Calculated properties

Crystal & Space group & Theory & Mean interband ε2 from 800 to 2500 nm \\
\hline
Y2Ni6SiB & R-3m & DFT (r2SCAN) & 51 \\
Ru3Ir & P63/mmc & DFT (r2SCAN) & 38 \\
Ca3RhIn3Ge2 & P-62m & DFT (r2SCAN) & 20 \\
Ag1 Pt9 Zn2 & P4/mmm, #123 & DFT (r2SCAN) & 56 \\
Ti4Ta2C5 & C2/m & DFT (r2SCAN) & 27 \\
La2 Sb4 Sc1 Y1 & P2/m, #10 & r2SCAN+rVV10 & 11 \\
Fe1 Mn1 & P4/mmm, #123 & DFT (r2SCAN) & 28 \\
Ag1 As2 Nd1 & P4/nmm, #129 & DFT (r2SCAN) & 12 \\
Hf1 Sb1 V1 & I4/mmm, #139 & DFT (r2SCAN) & 31 \\
B4 Ba2 Ir3 Rh2 & Fmmm, #69 & DFT (r2SCAN) & 20 \\
Au6 In1 Ti2 & C2/m, #12 & DFT (r2SCAN) & 35 \\
Ga1 Mo1 & P4/nmm, #129 & DFT (r2SCAN) & 15 \\